1. Mg3P [Pm-3m]: rSCAN heat of formation -0.15 eV/atom
2. tetragonal ZnFeCo2 [P4/mmm]: DFT-PBEsol heat of formation -0.04 eV/atom
3. orthorhombic Cu3InO2 [Cmce]: DFT (LDA) heat of formation -0.51 eV/atom
4. MnP-type NiSi: DFT-PBE heat of formation -0.50 eV/atom; vs experiment: formation enthalpy = -89.6 kJ/mol (298 K)
5. monoclinic Ni3Gd4C5 [C2/m]: PBE+U heat of formation -0.28 eV/atom
6. orthorhombic SnHfSe4 [Imma]: SCAN (remark: doubtful: it includes the strain energy of another functional's geometry) heat of formation -0.85 eV/atom
7. Mg2BiTe2 [P63/mmc]: optB88-vdW (remark: doubtful: it includes the strain energy of another functional's geometry) heat of formation -0.32 eV/atom
8. InB2N3 [P-6m2]: PET-MAD-S 1.6 (machine-learned potential) (remark: doubtful: it includes the strain energy of another functional's geometry) heat of formation 0.99 eV/atom
9. Pb2AsNbO6 [Pmm2]: WC (remark: doubtful: it includes the strain energy of another functional's geometry) heat of formation -1.66 eV/atom
10. rutile GeO2 [P4_2/mnm]: DFT (LDA) (remark: doubtful: it includes the strain energy of another functional's geometry) heat of formation -2.03 eV/atom; vs experiment: formation enthalpy = -580.2 kJ/mol (crII, 298.15 K)
11. hexagonal TlIr2Li [P6_3/mmc]: DFT-PBE (remark: doubtful: it includes the strain energy of another functional's geometry) heat of formation 0.35 eV/atom
12. monoclinic TiFe3Na3O8 [P2/m]: PBE+U heat of formation -2.15 eV/atom
13. cubic CaLiF3 [Pm-3m]: DFT-PBE heat of formation -3.35 eV/atom
14. orthorhombic GaRu2 [Cmmm]: LAK (remark: doubtful: it includes the strain energy of another functional's geometry) heat of formation 0.12 eV/atom
15. trigonal Ga2Zn2S5 [P-3m1]: DFT (LDA) heat of formation -0.81 eV/atom
16. orthorhombic PdZrSi2 [Pmn2_1]: PET-OMat-S (machine-learned potential) heat of formation -0.63 eV/atom
17. CeLaH4 [R-3m]: PET-OMat-S (machine-learned potential) heat of formation -0.59 eV/atom
18. tetragonal Al2CoRu [P4/mmm]: DFT-PBEsol heat of formation -0.60 eV/atom
19. cubic GeSiO4 [F-43m]: DFT-PBE (remark: doubtful) heat of formation -2.14 eV/atom
20. AsTaO4 [Pnna]: DFT (r2SCAN) heat of formation -2.28 eV/atom
21. Ga2BiBr [R3m]: rev-vdW-DF2 heat of formation -0.22 eV/atom
22. monoclinic PtTiS4 [P2/m]: PBE+D3(BJ) heat of formation -0.85 eV/atom
23. monoclinic NiRu3GeSi3 [Pm]: DFT-PBEsol heat of formation -0.55 eV/atom
24. cubic CuLaO3, started as Pm-3m: SevenNet-l3i5 (machine-learned potential) heat of formation -1.98 eV/atom
25. tetragonal NbScBa2O6 [P4/mmm]: r²SCAN+rVV10 (remark: doubtful: it includes the strain energy of another functional's geometry) heat of formation -3.42 eV/atom
26. VNbO4 [P21/c]: DFT-PBE heat of formation -2.30 eV/atom
27. tetragonal Cd3Mg3Sb4 [P-42m]: PET-OMat-S (machine-learned potential) heat of formation -0.05 eV/atom
28. stannite-type HgCu2SiTe4: r²SCAN+D3(BJ) (remark: doubtful: it includes the strain energy of another functional's geometry) heat of formation -0.14 eV/atom
29. rhombohedral AlScGa2O6 [R-3]: WC (remark: doubtful: it includes the strain energy of another functional's geometry) heat of formation -2.54 eV/atom
30. rhombohedral HgSiN2 [R3m]: PET-OMAD-S (machine-learned potential) heat of formation 0.06 eV/atom
31. orthorhombic CrSBr [Pmmn]: DFT-PBE (remark: doubtful: it includes the strain energy of another functional's geometry) heat of formation -0.93 eV/atom
32. tetragonal SrMgO4 [I422]: PBEsol+D3 heat of formation -1.76 eV/atom